Simulation summary

| compound | space group | system | method | remark | result |
|---|---|---|---|---|---|
| AgAlS2 | P3m1 | - | r2SCAN | - | highest polar longitudinal frequency 482 cm-1 |
| Sr₂ZnO₃ | Pnma | - | r2SCAN | - | rms displacement along one axis at 0 K (Sr) 0.039 Å; rms displacement along one axis at 0 K (Zn) 0.041 Å; rms displacement along one axis at 0 K (O) 0.059 Å |
| Ba₅As₂O₂ | Ima2 | - | r2SCAN+rVV10 and r2SCAN | - | largest longitudinal e 0.74 C/m²; largest longitudinal d 21.7 pC/N; largest shear d 31.0 pC/N; size of hydrostatic d 0.8 pC/N; largest longitudinal g 105 mV m/N; largest thickness coupling k2 4.5 % |
| Cu₂MgSnSe₄ (copper magnesium tin selenide) | I4̄2m | - | r2SCAN with spin–orbit coupling | The undoped crystal's own electrons and holes change the coefficient by 10 μV/K or more up to 10¹⁸ per cm³ at 300 K, up to 10¹⁹ at 600 K and up to 10²⁰ at 900 K, and the second set's often at heavier doping and lower temperature too. Those values, of which some even have their sign reversed, hang on the gap, and on giving electrons and holes the same relaxation time. r2SCAN usually makes a gap too narrow. HSE06 gives these bands a gap of 0.91 eV | undoped conductivity over relaxation time (a, 300 K) 0.032 ×10¹⁸ per Ω m s; undoped conductivity over relaxation time (a, 600 K) 0.51 ×10¹⁸ per Ω m s; undoped conductivity over relaxation time (a, 900 K) 1.6 ×10¹⁸ per Ω m s; undoped conductivity over relaxation time (c, 300 K) 0.035 ×10¹⁸ per Ω m s; undoped conductivity over relaxation time (c, 600 K) 0.54 ×10¹⁸ per Ω m s; undoped conductivity over relaxation time (c, 900 K) 1.6 ×10¹⁸ per Ω m s |
| Cu₂ZrTeSeS | C2/m | - | HSE06 with spin–orbit coupling | - | undoped Seebeck coefficient (best conducting, 600 K) 328 μV/K; undoped Seebeck coefficient (best conducting, 900 K) 231 μV/K; undoped Seebeck coefficient (second, 600 K) 518 μV/K; undoped Seebeck coefficient (second, 900 K) 397 μV/K; undoped Seebeck coefficient (third, 600 K) -514 μV/K; undoped Seebeck coefficient (third, 900 K) -388 μV/K |
| ScAl3N4 | Cm | electrons | HSE06 with spin–orbit coupling | - | highest power factor over relaxation time (300 K) 12 ×10¹⁰ W/(m K² s); highest power factor over relaxation time (600 K) 34 ×10¹⁰ W/(m K² s); highest power factor over relaxation time (900 K) 53 ×10¹⁰ W/(m K² s) |
| Ca₃CuRhO₆ | C2/c | - | PBEsol+U | - | electronic permittivity 7.55; ionic permittivity 10.6; refractive index 2.75; birefringence 0.564; reflectance below the gap 0.217; electronic polarisability 21.4 Å³ per formula unit |
| MgAlCrO₄ spinel | Imma | - | r2SCAN+U | - | rms displacement along one axis at 298 K (Mg) 0.065 Å; rms displacement along one axis at 298 K (Al) 0.059 Å; rms displacement along one axis at 298 K (Cr) 0.054 Å; rms displacement along one axis at 298 K (O) 0.064 Å |
| Li₃RhH₄ | Cmcm | - | r2SCAN with spin–orbit coupling | The undoped crystal's own electrons and holes change the coefficient by 10 μV/K or more up to 10¹⁹ per cm³ at 600 K and up to 10²⁰ at 900 K, and the second set's often at heavier doping and lower temperature too. Those values, of which some even have their sign reversed, hang on the gap, and on giving electrons and holes the same relaxation time. r2SCAN usually makes a gap too narrow. HSE06 gives these bands a gap of 1.00 eV | undoped conductivity over relaxation time (a, 300 K) 0.0013 ×10¹⁸ per Ω m s; undoped conductivity over relaxation time (a, 600 K) 0.52 ×10¹⁸ per Ω m s; undoped conductivity over relaxation time (a, 900 K) 4.6 ×10¹⁸ per Ω m s; undoped conductivity over relaxation time (b, 300 K) 0.00010 ×10¹⁸ per Ω m s; undoped conductivity over relaxation time (b, 600 K) 0.035 ×10¹⁸ per Ω m s; undoped conductivity over relaxation time (b, 900 K) 0.28 ×10¹⁸ per Ω m s |
| CsCl-type lead sulfide | - | electrons | HSE06 with spin–orbit coupling | - | Seebeck coefficient at 300 K (doping 1e+18 per cm³) 40 μV/K; Seebeck coefficient at 300 K (doping 1e+19 per cm³) 40 μV/K; Seebeck coefficient at 300 K (doping 1e+20 per cm³) 40 μV/K; Seebeck coefficient at 300 K (doping 1e+21 per cm³) -11 μV/K |
| In₂(C₂O₄)(SeO₃)₂·4H₂O | P1̄ | - | r2SCAN+rVV10 | - | isochoric specific heat at 298 K 0.634 J/(g K) |
| Zn2Sn2AsP3 | C2 | - | r2SCAN | - | electron Frohlich coupling 0.080; electron polaron binding 3.1 meV; electron polaron mass 0.081 m_e; hole Frohlich coupling 0.183; hole polaron binding 7.1 meV; mean longitudinal polar phonon 39 meV |